Computed values

compound, symmetry, system, method, result
tetragonal ZrAgSn, I4mm, lattice parameters set to ZrAgAl values, DFT-LDA, DOS within ~0.2 eV of EF 0.510 states/eV per atom; mean Fermi velocity ⟨vF⟩ 4.845 10⁵ m/s
orthorhombic TaTiV₂N₄, Pmm2, -, optPBE-vdW, DOS within ~0.2 eV of EF 0.583 states/eV per atom
cubic Co₂GaGe, Fm3̄m, -, DFT-LDA, DOS within ~0.2 eV of EF 0.431 states/eV per atom; mean Fermi velocity ⟨vF⟩ 4.394 10⁵ m/s; degree of spin polarisation around EF 20.03 %; maximum spin magnetic moment on a single atom 0.591 μ_B
Co3Ge, Pm-3m, -, HSE12s, DOS within ~0.2 eV of EF 0.216 states/eV per atom; degree of spin polarisation around EF 25.55 %; maximum spin magnetic moment on a single atom 1.812 μ_B